compound	symmetry	lab value	method	remark	result
Li2VF4	Imma	-	DFT (r2SCAN)	-	largest atom-resolved magnetic moment 2.19 Bohr magnetons; μ_0M 0.00 T; lowest energy among non-FM spin configurations, referenced to FM -81 meV per magnetic atom
Ba3AlO5	Pnma	-	DFT (r2SCAN)	-	largest atom-resolved magnetic moment 0.82 Bohr magnetons; μ_0M 0.00 T; lowest energy among non-FM spin configurations, referenced to FM -1 meV per magnetic atom
half-Heusler CoNbSb	-	-	DFT (r2SCAN)	-	largest atom-resolved magnetic moment 0.63 Bohr magnetons; μ_0M 0.22 T; spin polarization ratio at the Fermi energy (absolute value) 92 %; lowest energy among non-FM spin configurations, referenced to FM 22 meV per magnetic atom
InMgSc₃	Cmcm, No. 63	-	DFT (r2SCAN)	the magnetic order is undecided	largest atom-resolved magnetic moment 0.40 Bohr magnetons; μ_0M 0.08 T; spin polarization ratio at the Fermi energy (absolute value) 6 %
Ni₄Bi₃LaO₁₂	P1, No. 1	-	r2SCAN+U	-	largest atom-resolved magnetic moment 1.66 Bohr magnetons; μ_0M 0.00 T; lowest energy among non-FM spin configurations, referenced to FM -66 meV per magnetic atom
UCaLi₂F₈	I4̄, No. 82	-	r2SCAN+U	the magnetic order is undecided	largest atom-resolved magnetic moment 1.70 Bohr magnetons; μ_0M 0.16 T; lowest energy among non-FM spin configurations, referenced to FM 0.0 meV per magnetic atom
Sr2VCl6	P21/c	-	r2SCAN+U	the magnetic order is undecided	largest atom-resolved magnetic moment 2.47 Bohr magnetons; μ_0M 0.15 T; lowest energy among non-FM spin configurations, referenced to FM 0.0 meV per magnetic atom
Y4NiMnCr2O12	P-1	-	DFT (r2SCAN)	-	largest atom-resolved magnetic moment 2.60 Bohr magnetons; μ_0M 0.27 T; lowest energy among non-FM spin configurations, referenced to FM -16 meV per magnetic atom
V₂Ti₃O₉	C2/c, No. 15	-	r2SCAN+U	-	largest atom-resolved magnetic moment 1.42 Bohr magnetons; μ_0M 0.00 T; lowest energy among non-FM spin configurations, referenced to FM -6 meV per magnetic atom
LiMnPO4	Pnma	ordered moment = 5.2 μB (olivine, for Mn, neutron diffraction)	r2SCAN+U	-	largest atom-resolved magnetic moment 4.24 Bohr magnetons; μ_0M 0.00 T; lowest energy among non-FM spin configurations, referenced to FM -13 meV per magnetic atom
NiCu₂SiO₅	C2/m, No. 12	-	r2SCAN+U	-	largest atom-resolved magnetic moment 1.71 Bohr magnetons; μ_0M 0.00 T; lowest energy among non-FM spin configurations, referenced to FM -9 meV per magnetic atom
Zr₃Sc₂N₄	P3̄m1, No. 164	-	DFT (r2SCAN)	the magnetic order is undecided	largest atom-resolved magnetic moment 0.06 Bohr magnetons; μ_0M 0.04 T; spin polarization ratio at the Fermi energy (absolute value) 30 %
Au₃LaSi₂	P6/mmm, No. 191	-	DFT (r2SCAN)	the magnetic order is undecided	largest atom-resolved magnetic moment 0.14 Bohr magnetons; μ_0M 0.03 T; spin polarization ratio at the Fermi energy (absolute value) 16 %; lowest energy among non-FM spin configurations, referenced to FM -2 meV per magnetic atom
MnFeP2	Pmc21	-	DFT (r2SCAN)	-	largest atom-resolved magnetic moment 2.03 Bohr magnetons; μ_0M 0.00 T; spin polarization ratio at the Fermi energy (absolute value) 0.00 %; lowest energy among non-FM spin configurations, referenced to FM -63 meV per magnetic atom
A15 Ti3Ir	Pm-3n	-	DFT (r2SCAN)	-	largest atom-resolved magnetic moment 0.34 Bohr magnetons; μ_0M 0.07 T; spin polarization ratio at the Fermi energy (absolute value) 1 %; lowest energy among non-FM spin configurations, referenced to FM -4 meV per magnetic atom
CrMnLi₂O₄	C2/m, No. 12	-	DFT (r2SCAN)	-	largest atom-resolved magnetic moment 3.25 Bohr magnetons; μ_0M 0.00 T; lowest energy among non-FM spin configurations, referenced to FM -60 meV per magnetic atom
A-site-ordered perovskite Fe₄Cu₃NdO₁₂	-	-	r2SCAN+U	4f moments left out	largest atom-resolved magnetic moment 3.91 Bohr magnetons; μ_0M 0.00 T; lowest energy among non-FM spin configurations, referenced to FM -192 meV per magnetic atom
V₃Ta	Fm3̄m, No. 225	-	DFT (r2SCAN)	-	largest atom-resolved magnetic moment 1.12 Bohr magnetons; μ_0M 0.00 T; spin polarization ratio at the Fermi energy (absolute value) 0.00 %; lowest energy among non-FM spin configurations, referenced to FM -42 meV per magnetic atom
ZnCo₃N	Pm3̄m, No. 221	-	DFT (r2SCAN)	-	largest atom-resolved magnetic moment 1.18 Bohr magnetons; μ_0M 0.81 T; spin polarization ratio at the Fermi energy (absolute value) 35 %; lowest energy among non-FM spin configurations, referenced to FM 42 meV per magnetic atom
TiCr₃N₄	Pm3̄m, No. 221	-	DFT (r2SCAN)	-	largest atom-resolved magnetic moment 2.31 Bohr magnetons; μ_0M 0.43 T; spin polarization ratio at the Fermi energy (absolute value) 15 %; lowest energy among non-FM spin configurations, referenced to FM -61 meV per magnetic atom
UFeO₄	Pca2₁, No. 29	-	r2SCAN+U	-	largest atom-resolved magnetic moment 3.42 Bohr magnetons; μ_0M 0.00 T; lowest energy among non-FM spin configurations, referenced to FM -3 meV per magnetic atom
Ni	Fm3̄m, No. 225	ordered moment = 0.6 μB (fcc, for Ni, 0 K, neutron diffraction), saturation magnetisation = 0.6083 T (fcc, 288 K)	DFT (r2SCAN)	-	largest atom-resolved magnetic moment 0.81 Bohr magnetons; μ_0M 0.82 T; spin polarization ratio at the Fermi energy (absolute value) 76 %
HfGdB₄	P6/mmm, No. 191	-	DFT (r2SCAN)	-	largest atom-resolved magnetic moment 7.07 Bohr magnetons; μ_0M 0.00 T; spin polarization ratio at the Fermi energy (absolute value) 0.00 %; lowest energy among non-FM spin configurations, referenced to FM -13 meV per magnetic atom
CuVP₂O₈	P1̄, No. 2	-	r2SCAN+U	-	largest atom-resolved magnetic moment 0.81 Bohr magnetons; μ_0M 0.00 T; lowest energy among non-FM spin configurations, referenced to FM -19 meV per magnetic atom